## transition state in the aqueous oxidation of the Si-H bond of Si-H at a corner of a ten-atom cage cut from silicon and capped with H, as on a (111) face (a cluster model of silicon) by H2SO5, 3 further explicit waters, etchant at 1 mol/L, its parts already together, one-step oxidation; at this point: Si-O forms, H-O forms, Si-H breaks, O-O breaks and H transfer
B3LYP-D4/C-PCM results
r(Si–H_leaving): 1.589 Å
magnitude of the imaginary wavenumber: 804 cm-1
r(Si–O, forming): 2.945 Å
angle between the forming bond and the leaving-group bond: 11 °

## second transition state in the aqueous oxidation of the Si-H bond of SiH(SiH3)F-H (a cluster model of silicon) by peracetic acid, 3 further explicit waters, etchant at 1 mol/L, multistep oxidation; at this point: H-O forms, Si-H breaks, O-O breaks and H transfer
B3LYP-D4/C-PCM results
r(Si–H_leaving): 1.584 Å
magnitude of the imaginary wavenumber: 541 cm-1

## second transition state in the aqueous oxidation of the Si-H bond of SiH(SiH3)2-H (a cluster model of silicon) by H2O2, 2 further explicit waters, etchant at 1 mol/L, multistep oxidation; at this point: H-O forms, Si-H breaks and O-O breaks
B3LYP-D4/C-PCM results
r(Si–H_leaving): 1.558 Å
magnitude of the imaginary wavenumber: 656 cm-1

## the gas-phase oxidative addition Rh(hfac)(CO)2 + SiH2Cl2 → RhH(SiHCl2)(hfac)(CO)2, hfac: hexafluoroacetylacetonate
ωB97X-D3(BJ) results
internuclear distance R(Si-H) of the ruptured bond in the reaction product: 2.60 Å
Si–H Mayer bond order in the product (broken bond): 0.04
r_Rh–Si (new bond, product geometry): 2.29 Å
Mayer bond order of the new Rh-Si bond in the product: 0.98
r_Rh–H (new bond, product geometry): 1.54 Å
Mayer bond order of the new Rh-H bond in the product: 0.90

## the transition state of the gas-phase reaction MoH2Cp2 + Si(OCH3)(OSiH3)3 → MoH(CH3O)Cp2 + SiH(OSiH3)3, singlet path; second reactant: a molecular model of a methoxy group; surface modeled: silica
ωB97X-D3(BJ) results
length of the developing silicon–hydrogen bond: 1.56 Å
Mayer bond order of the forming Si-H bond: 0.72

## second intermediate in the aqueous oxidation of the Si-H bond of Si(OH)-H on an edge of a ten-atom cage cut from silicon and capped with H, as on a (100) face (a cluster model of silicon) by H2O2 with HCl, 3 further explicit waters, etchant at 1 mol/L, its parts already together, multistep oxidation; at this point: adduct
B3LYP-D4/C-PCM results
r(Si–H_leaving): 1.479 Å

## fifth transition state in the aqueous cleavage of the Si-H bond of SiF3-H by HF2⁻ with NH4⁺, 3 further explicit waters, etchant at 1 mol/L, its parts already together, associative path; at this point: Si-H breaks and H transfer
B3LYP-D4/C-PCM results
r(Si–H_leaving): 1.688 Å
magnitude of the imaginary wavenumber: 573 cm-1

## third transition state in the aqueous cleavage of the Si-H bond of SiH(SiH3)F-H (a cluster model of silicon) by OH⁻, 3 further explicit waters, etchant at 1 mol/L, associative path; at this point: H transfer
B3LYP-D4/C-PCM results
r(Si–H_leaving): 3.331 Å
magnitude of the imaginary wavenumber: 636 cm-1

## the first transition state in the aqueous cleavage of the Si-H bond of SiH(SiH3)2-H (a cluster model of silicon) by HF, 6 further explicit waters, etchant at 1 mol/L, associative path; at this point: Si-F forms and 2 H transfers
B3LYP-D4/C-PCM results
r(Si–H_leaving): 1.543 Å
magnitude of the imaginary wavenumber: 82 cm-1
r(Si–F, forming): 2.206 Å
angle between the forming bond and the leaving-group bond: 178 °

## third transition state in the aqueous cleavage of the Si-H bond of SiH(CH3)2-H (a cluster model of hydrogen-rich SiC or SiCO) by F⁻, 3 further explicit waters, etchant at 1 mol/L, associative path; at this point: H transfer
B3LYP-D4/C-PCM results
r(Si–H_leaving): 5.002 Å
magnitude of the imaginary wavenumber: 1341 cm-1

## intermediate in the aqueous oxidation of the Si-H bond of SiH(SiH3)(OH)-H (a cluster model of silicon) by HO2⁻, 3 further explicit waters, etchant at 1 mol/L, multistep oxidation; at this point: adduct
B3LYP-D4/C-PCM results
r(Si–H_leaving): 1.498 Å

## the intermediate in the aqueous oxidation of the Si-H bond of Si(OSiH3)2(SiH3)-H (a cluster model of silicon's native oxide) by H2O2 with HF, 3 further explicit waters, etchant at 1 mol/L, its parts already together, multistep oxidation; at this point: adduct
B3LYP-D4/C-PCM results
r(Si–H_leaving): 1.488 Å

## the first transition state in the aqueous cleavage of the Si-H bond of Si(OH)3-H by water (helped by H3PO4), 3 further explicit waters, etchant at 1 mol/L, associative path; at this point: Si-O forms
B3LYP-D4/C-PCM results
r(Si–H_leaving): 1.461 Å
magnitude of the imaginary wavenumber: 104 cm-1
r(Si–O, forming): 2.293 Å
angle between the forming bond and the leaving-group bond: 76 °

## first intermediate in the aqueous oxidation of the Si-H bond of Si(SiH3)2(OH)-H (a cluster model of silicon) by H2O2 with HCl, 3 further explicit waters, etchant at 1 mol/L, its parts already together, multistep oxidation; at this point: adduct
B3LYP-D4/C-PCM results
r(Si–H_leaving): 1.468 Å

## transition state of the gas-phase protolysis SiH3N(CH3)2 + (CH3)3CNH2 → SiH2(N(CH3)2)(NHC(CH3)3) + H2, reaction path with spin multiplicity 1
ωB97X-D3(BJ) results
Si-H distance (breaking bond): 1.92 Å
Si-H Mayer bond order (breaking bond): 0.43
H-N distance (breaking bond): 1.24 Å
H-N Mayer bond order (breaking bond): 0.44
length of the developing silicon–nitrogen bond: 1.87 Å
Mayer bond order of the forming Si-N bond: 0.72

## homogeneous gas reaction in which Pt(CH2CHCH2)2 oxidatively adds SiHCl3 to afford PtH(CH2CHCH2)2(SiCl3)
ωB97X-D3(BJ) results
internuclear distance R(Si-H) of the ruptured bond in the reaction product: 2.49 Å
Si–H Mayer bond order in the product (broken bond): 0.14
r_Pt–Si (new bond, product geometry): 2.27 Å
Mayer bond order of the new Pt-Si bond in the product: 0.87
r_Pt–H (new bond, product geometry): 1.58 Å
Mayer bond order of the new Pt-H bond in the product: 0.78